Crystal	Case	Method	Remark	Result
α-cristobalite SiO2(101) with 4.9 single silanols per nm²	reaction O-SiH3* + MeOH → O-SiH2(OMe)* + H2 (co-reactant's ligand exchange; following O-H* + SiH3(NiPr2) → O-SiH3* + HNiPr2; the grafted Si is bonded to one O of the surface), 1.63 nm² cell	HSE06-D3(BJ)//r²SCAN+rVV10	r2SCAN+rVV10 missed its lab check on barriers; a higher saddle may lie on the way	E_act (adsorbed reactants → TS) 1.45 eV; E(TS) − E(separated reactants) 0.70 eV; backward activation energy from the adsorbed product complex 1.95 eV
β-Si3N4(0001) terminated with 6.0 NH2 and 6.0 NH groups per nm²	reaction N-H* + Ta(NtBu)(NMe2)3 → N-Ta(NtBu)(NMe2)2* + HNMe2 (first ligand exchange), simulation box cross-sectional area: 1.50 nm2	rev-vdW-DF2//r²SCAN+rVV10	r2SCAN+rVV10 missed its lab check on barriers	E_act (adsorbed reactants → TS) 0.79 eV; E(TS) − E(separated reactants) 0.01 eV; backward activation energy from the adsorbed product complex 0.58 eV; largest energy rise from any state to any later state along the reaction coordinate, including product desorption 0.79 eV